RPBE predicts that AuPb2Ga2 [Aea2] has a density of states within about 0.2 eV of the Fermi level of 0.476 states/eV per atom. PBEsol predicts that tetragonal Cs2AuF4 [I4/mmm] (-1.2% (001) biaxial strain) has a volume of 21.3 Å³ per atom. r2SCAN gives orthorhombic HfZrTa2Si4 [Pmmm] a density of states within about 0.2 eV of the Fermi level of 0.409 states/eV per atom. r2SCAN predicts that monoclinic Mg5ZnS6 [C2/m] (-1% uniaxial strain parallel to [100]) has a volume of 17.2 Å³ per atom.